DFT results

With transition-state theory on optB88-vdW//r2SCAN+rVV10 (no better than guessing on published processes), we obtain for the initial uptake of (2,4-dimethylpentadienyl)(ethylcyclopentadienyl)ruthenium after the inhibitor bis(dimethylamino)dimethylsilane (100 Pa; a layer with a one-molecule gap in each cell wherever it stays) on bare TiN(100) against amorphous SiO2 terminated by 4.1 OH per nm² (10 Pa precursor partial pressure) (remark: r2SCAN+rVV10 missed its lab check on sticking probabilities; first steps on ideal surfaces, not a film's selectivity; one patch of a glass that a learned potential made; the limits are for a further step that takes 1 s or no time; the slab has a lower form; this approach missed its lab check on selectivity; uptake on SiO2 is rough; uptake on TiN(100) is rough) a log₁₀ of uptake rate on TiN(100) over SiO2 (lower limit, 350 °C) of -2.9 and an upper bound of the log10 uptake-rate ratio of TiN(100) to SiO2 at 350 °C of 0.6.